First-principles data

| crystal | symmetry | case | method | atomic volume [Å³ per atom] |
|---|---|---|---|---|
| MgZn3O4 | P3m1, No. 156 | biaxial ε∥ = -1%, (0001) plane | PET-OMAD-S (machine-learned potential) | 11.7 |
| Cr2PCl | R3m | - | rev-vdW-DF2 | 19.2 |